Task: estimate the r2SCAN result for BaNiPdGa (P21/m) (2 + 2 superlattice).
Answer: mean nearest-neighbour (NN) distance of palladium for a coordination number of 6 2.605 Å and mean nearest-neighbour (NN) distance of nickel for a coordination number of 6 2.523 Å

Task: estimate the r2SCAN result for Cu$_{2}$InLiPd$_{2}$ (Imm2) (1:1 superlattice).
Answer: mean nearest-neighbour (NN) distance of palladium for a coordination number of 6 2.602 Å